Computed values

r2SCAN meta-GGA gives Sc2Pd3Ag3(20-21) surface in P6_3/mmc, #194 a surface energy of 1.3 J/m2.
r2SCAN+rVV10 gives the (20-21) surface of SrRh3Zn2 in P6/mmm a surface energy of 1.7 J/m2.
r2SCAN+rVV10 predicts that C6H18B10O2(001) surface in P-1, #2 has a surface energy of 0.1 J/m2.
r2SCAN+rVV10 gives the (0001) facet of FGT (Fe3GeTe2) in P6_3/mmc, #194 a surface energy of 0.2 J/m2.
r2SCAN+rVV10 predicts that the (100) surface of Zr24P8H in P2 has a surface energy of 2.1 J/m2.
r2SCAN+U predicts that CaScTi(PO4)3(10-14) surface in R3c, #161 has a surface energy of 0.7 J/m2.
r2SCAN meta-GGA predicts that LaPd2Al2(201) surface in P4/nmm, #129 has a surface energy of 1.3 J/m2.
r2SCAN meta-GGA predicts that spinel MnV2O4(111) surface has a surface energy of 1.5 J/m2.
r2SCAN meta-GGA predicts that Gd3Ni6In2(110) surface in Im-3m, #229 has a surface energy of 1.1 J/m2.
r2SCAN meta-GGA predicts that ordered GeSe0.75S0.25(100) surface in Pm, #6 has a surface energy of 0.2 J/m2.
r2SCAN meta-GGA predicts that NiCuBi2(01-12) surface in P-3m1, #164 (treated as non-magnetic) has a surface energy of 0.7 J/m2.
r2SCAN+rVV10 gives Zn2Sn2As3P(20-1) surface in C2, #5 (remark: may be polar) a surface energy of 1.0 J/m2.
r2SCAN meta-GGA gives Er3CuAl3Ge2(11-21) surface in P-62m, #189 a surface energy of 1.3 J/m2.
r2SCAN+rVV10 predicts that Be2SnSiAs4(211) surface in I-4, #82 (remark: may be polar) has a surface energy of 1.1 J/m2.
r2SCAN meta-GGA predicts that CeNiPb(311) surface in F-43m, #216 (treated as non-magnetic) (remark: may be polar) has a surface energy of 1.4 J/m2.
r2SCAN+rVV10 predicts that Gd3RuO7(101) surface in Cmcm, #63 has a surface energy of 1.4 J/m2.